Computed values

DFT (PBE) run on rhombohedral In2TeN (R-3m) finished: energy of formation = 0.31 eV per atom
rev-vdW-DF2 run on rhombohedral Ga2AsBr (R3m), -1% biaxial strain in the (0001) plane finished: strain normal to the (0001) plane = 0.657 %
PET-OMAD-S (machine-learned potential) run on orthorhombic ordered Ga0.75Al0.25N (Pmc21), -1.5% uniaxial strain along [100] finished: energy relative to the unstrained cell = 2.311 meV/atom, uniaxial stress, positive in tension = -4.329 GPa
BLYP run on rhombohedral FeNi (R-3m) finished: density of states within about 0.2 eV of the Fermi level = 0.842 states/eV per atom, mean Fermi velocity = 3.682 10⁵ m/s, spin polarisation near the Fermi level = -54.74 %, largest spin moment on one atom = 2.429 μB [measured: Fe0.5Ni0.5 (alloy, Fm-3m): ordered moment 2.54 μB (single crystal, for Fe, 300 K, disordered, neutron scattering)]
PET-OMAD-S (machine-learned potential) run on monoclinic In3Al3NSb5 (Pm) finished: volume = 27.3 Å³ per atom
DFT (PBE) run on InGa2As2P (P3m1) (remark: doubtful: the gap is so narrow that the bands may be crossed or inverted) finished: calculated band gap = 0.12 eV
B3LYP run on thenardite-type silver(I) sulfate finished: calculated smallest direct gap = 3.506 eV
PET-OMAD-S (machine-learned potential) run on monoclinic InGa3Al3Sb7 (Cm) finished: shear modulus (Hill average) = 25.96 GPa, Young's modulus (Hill average) = 65.99 GPa, Poisson's ratio (Hill average) = 0.271, Vickers hardness (empirical estimate) = 3.920 GPa, longitudinal speed of sound in a polycrystal = 4.050 km/s, transverse speed of sound in a polycrystal = 2.270 km/s
DFT-LDA run on HfZrN2Br2, 2D sheet finished: calculated smallest direct gap = 2.134 eV
r2SCAN meta-GGA run on rhombohedral Ni2VTeO6 (R3) finished: largest spin moment on one atom = 1.640 μB
r2SCAN meta-GGA run on monoclinic ordered W0.375Mo0.625 (C2) finished: density of states within about 0.2 eV of the Fermi level = 0.510 states/eV per atom
DFT-LDA run on orthorhombic MoFe (Cmme) finished: density of states within about 0.2 eV of the Fermi level = 0.782 states/eV per atom, spin polarisation near the Fermi level = -0.48 %, largest spin moment on one atom = 2.159 μB